the reaction NH3* + F* → NH2* + HF* on Ru(0001) precovered with 11.8 F per nm², 1.02 nm² cell
functional: r²SCAN+rVV10//rev-vdW-DF2
remark: the same calculation in rev-vdW-DF2 missed its lab check on clean surfaces' barriers; it binds differently on the clean surface
energy of the transition state less that on the clean surface, both relative to the gas: 0.91 eV

MoCl5* → MoCl4* + Cl* on Mo(321) precovered with 10.8 NH/nm², 1.11 nm² surface supercell
functional: RPBE//rev-vdW-DF2
remark: the saddle has no imaginary mode on a rigid slab; the layer rearranges into a higher form than its reference, and a lower one may exist; the clean surface's value is doubtful
energy of the transition state less that on the clean surface, both relative to the gas: 3.89 eV

HCHO* → HCO* + H* step on rhodium(111) carrying 2.5 preadsorbed N,N'-dimethylacetamidinate (Me-amd) ligands per nm², 1.57 nm² cell, Me-amd: N,N'-dimethylacetamidinate
functional: rev-vdW-DF2
remark: this method missed its lab check on clean surfaces' barriers; the clean surface's cell may differ in width
energy of the transition state less that on the clean surface, both relative to the gas: -0.11 eV

the reaction Si2H6* → SiH3SiH2* + H* on Si-terminated IrSi(011) (axes b < a < c) precovered with 7.6 Si per nm², 1.57 nm² cell
functional: r²SCAN+rVV10//rev-vdW-DF2
remark: the same calculation in rev-vdW-DF2 missed its lab check on clean surfaces' barriers; it binds differently on the clean surface
energy of the transition state less that on the clean surface, both relative to the gas: 0.06 eV

dissociation of adsorbed Cu(hfac)(cod) into adsorbed Cu(cyclo[CH2CH2CHCHCH2CHCHCH])(hfac) and adsorbed H on Al-terminated θ-CuAl2(001) carrying 1.6 preadsorbed CH3CH(CH2)CH3 per nm², 1.83 nm² cell, cod: 1,5-cyclooctadiene, hfac: hexafluoroacetylacetonate
functional: optB88-vdW//rev-vdW-DF2
remark: the same calculation in rev-vdW-DF2 missed its lab check on clean surfaces' barriers; the layer has a lower arrangement that the search missed; the clean surface's value is doubtful; it binds differently on the clean surface
energy of the transition state less that on the clean surface, both relative to the gas: -0.21 eV

reaction Ni(Cp)* → Ni* + (Cp)* on Ni/Si-terminated NiSi(111) precovered with 10.4 O per nm², 1.16 nm² surface supercell
functional: r²SCAN+rVV10//rev-vdW-DF2
remark: the same calculation in rev-vdW-DF2 missed its lab check on clean surfaces' barriers; the layer has a lower arrangement that the search missed; the saddle has no imaginary mode on a rigid slab; the surface itself rearranges; counts from the reactant's rearranged layer; the top may be too high, as its layer is in a higher form than the reactant's; the search may have missed a lower arrangement of the layer; may include a further rebuilding of the surface
energy of the transition state less that on the clean surface, both relative to the gas: 0.28 eV

the reaction Al(CH3)2Cl* → Al(CH3)Cl* + CH3* on Al-terminated RuAl(100) precovered with 2.5 (EtCp) per nm², 1.61 nm² cell
functional: r²SCAN+rVV10//rev-vdW-DF2
remark: the same calculation in rev-vdW-DF2 missed its lab check on clean surfaces' barriers; the barrier may be too high, as the path starts above the reactants' lowest state; the saddle has no imaginary mode on a rigid slab; the layer rearranges into a higher form than its reference, and a lower one may exist; the search may have missed a lower arrangement of the layer; the clean surface's cell may differ in width
energy of the transition state less that on the clean surface, both relative to the gas: 0.92 eV

the reaction Al(CH3)2Cl* → Al(CH3)Cl* + CH3* on Al/Ni-terminated NiAl(110) precovered with 3.0 Me-amd per nm², 1.64 nm² cell, Me-amd: N,N'-dimethylacetamidinate
functional: RPBE//rev-vdW-DF2
remark: it binds differently on the clean surface; the clean surface's cell may differ in width
energy of the transition state less that on the clean surface, both relative to the gas: 3.08 eV

the reaction (CH3)3CNH2* → CH3C(CH2)(CH3)NH2* + H* on Ir(111) precovered with 3.1 acac per nm², 1.61 nm² cell, acac: acetylacetonate
functional: RPBE//rev-vdW-DF2
remark: the layer has a lower arrangement that the search missed; the layer rearranges into a higher form than its reference, and a lower one may exist; the search may have missed a lower arrangement of the layer; the clean surface's cell may differ in width
energy of the transition state less that on the clean surface, both relative to the gas: 2.41 eV

the reaction SiH3N(CH3)2* → N(CH3)2* + SiH3* on Co/Si-terminated CoSi(100) precovered with 3.2 Me-amd per nm², 1.56 nm² cell, Me-amd: N,N'-dimethylacetamidinate
functional: RPBE//rev-vdW-DF2
remark: the layer has a lower arrangement that the search missed; only an estimate, as no saddle converged; the clean surface's cell may differ in width
energy of the transition state less that on the clean surface, both relative to the gas: 2.40 eV

the reaction HCl* → Cl* + H* on Al/Rh-terminated RhAl(110) precovered with 7.9 P per nm², 1.01 nm² cell
functional: r²SCAN+rVV10//rev-vdW-DF2
remark: the same calculation in rev-vdW-DF2 missed its lab check on clean surfaces' barriers; the layer has a lower arrangement that the search missed; the surface itself rearranges; the search may have missed a lower arrangement of the layer; the clean surface's value is doubtful
energy of the transition state less that on the clean surface, both relative to the gas: -0.10 eV

TiBr4(ads) → TiBr3(ads) + Br(ads) on TiSi2(111) (C54 phase, Si termination, I precoverage 5.9 nm⁻²), 1.36 nm² surface supercell
functional: optB88-vdW//rev-vdW-DF2
remark: the same calculation in rev-vdW-DF2 missed its lab check on clean surfaces' barriers; the layer has a lower arrangement that the search missed; the layer rearranges into a higher form than its reference, and a lower one may exist; only an estimate, as no saddle converged; it binds differently on the clean surface
energy of the transition state less that on the clean surface, both relative to the gas: 0.37 eV

MoO* dissociation to Mo* + O* on Si-precovered (14.8 nm⁻²) Si-terminated Mo3Si(110), 1.35 nm² surface supercell
functional: r²SCAN+rVV10//rev-vdW-DF2
remark: the same calculation in rev-vdW-DF2 missed its lab check on clean surfaces' barriers; the layer has a lower arrangement that the search missed; the barrier may be too high, as the path starts above the reactants' lowest state; the saddle has no imaginary mode on a rigid slab; a lower path, on which other bonds change too, may exist
energy of the transition state less that on the clean surface, both relative to the gas: -0.77 eV